* ordered Sn0.125Ge0.125Si0.75 (P-42m), at 2 GPa: SevenNet-0 (machine-learned potential) lowest optical-branch frequency at the BZ center (negative for an imaginary mode) 106.5 cm^-1
* BaCaMg4As4 (P2/m): PET-OMAD-S (machine-learned potential) lowest optical-branch frequency at the BZ center (negative for an imaginary mode) 82.29 cm^-1
* ordered Si0.5Ge0.5 (P-6m2): PET-OMat-S (machine-learned potential) lowest optical-branch frequency at the BZ center (negative for an imaginary mode) 75.88 cm^-1
* ordered Ge0.75Si0.25 (R3m), -0.75% biaxial strain in the (0001) plane: DFT (PBEsol) lowest optical-branch frequency at the BZ center (negative for an imaginary mode) 65.56 cm^-1
* ZnSiN2 (R-3m): DFT-LDA lowest optical-branch frequency at the BZ center (negative for an imaginary mode) 85.16 cm^-1
* FeSi (P213), on the lattice of OsSi: DFT (PBEsol) lowest optical-branch frequency at the BZ center (negative for an imaginary mode) 148.1 cm^-1
* SnGe7Si4 (Cm): GFN1-xTB (tight binding) lowest optical-branch frequency at the BZ center (negative for an imaginary mode) 38.92 cm^-1
* Cs2CdS2O6 (R-3m): MACE-MPA-0+D3(BJ) (machine-learned potential) lowest optical-branch frequency at the BZ center (negative for an imaginary mode) 72.05 cm^-1